Simulation summary

* amorphous InGaZnO4, O atom (bonded to 1 In, 1 Ga and 1 Zn; 3.39 Å from the defect) at interstitial H (charge -1; as a hydroxyl; nearest metals Ga at 2.2 Å, Ga at 2.5 Å, Ga at 2.7 Å, Zn at 2.8 Å and In at 3.0 Å): r2SCAN (remark: such values missed their lab check; a learned potential made the glass; metals trap two of the electrons, and in HSE06 such forms are almost never as stable as charge +1; includes a lasting rearrangement of the glass; the sign means little, as η is near 1) oxygen-17 quadrupolar coupling C_Q 2.68 MHz, electric field gradient asymmetry parameter 0.98
* HBr adsorbed on Co(0001), with a full layer of H in fcc hollows, coverage 1.19 per nm², intact: rev-vdW-DF2 (remark: not checked against measurements) adsorption energy E_ads (negative = exothermic) -0.17 eV
* strontium- and germanium-codoped wurtzite GaN, with 12.5% and 12.5% of cation sites occupied, respectively, cell and ions relaxed to zero stress, single Ga₃₆Sr₆Ge₆N₄₈ SQS cell: r²SCAN+rVV10 CN_eff(N) 3.5, mean interatomic distance from N to its bonded neighbors 1.946 Å
* an isolated pair of neutral P and Ni atoms, lowest electronic state found, relative to the separate atoms: scalar-relativistic Hartree-Fock (remark: not checked against measurements) interaction potential at an internuclear distance of 0.2 Å 8012.9 eV, interaction potential at an internuclear distance of 0.25 Å 5050.5 eV, interaction potential at an internuclear distance of 0.3 Å 3297.8 eV, interaction potential at an internuclear distance of 0.35 Å 2234.8 eV, interaction potential at an internuclear distance of 0.4 Å 1554.1 eV, interaction potential at an internuclear distance of 0.45 Å 1109.3 eV